DFT results

In1 Sb1 Te3 (R3m, #160) by r2SCAN+rVV10 -> second-order elastic constant C11 66.9 GPa, second-order elastic constant C12 29.8 GPa, second-order elastic constant C13 18.5 GPa, second-order elastic constant C33 31.8 GPa, second-order elastic constant C44 6.0 GPa, second-order elastic constant C14 2.0 GPa
Al3 Mn2 Si2 (Cm, #8) by DFT-r2SCAN -> second-order elastic constant C11 277 GPa, second-order elastic constant C12 66.4 GPa, second-order elastic constant C13 60.2 GPa, second-order elastic constant C22 208 GPa, second-order elastic constant C23 59.2 GPa, second-order elastic constant C33 272 GPa
B1 Hf3 N2 (Immm, #71) by DFT-r2SCAN -> second-order elastic constant C11 468 GPa, second-order elastic constant C12 111 GPa, second-order elastic constant C13 139 GPa, second-order elastic constant C22 518 GPa, second-order elastic constant C23 102 GPa, second-order elastic constant C33 474 GPa
ordered SrGa0.75Al0.25 (Pmm2, #25) by DFT-r2SCAN -> second-order elastic constant C11 82.1 GPa, second-order elastic constant C12 13.6 GPa, second-order elastic constant C13 20.0 GPa, second-order elastic constant C22 51.5 GPa, second-order elastic constant C23 26.8 GPa, second-order elastic constant C33 36.6 GPa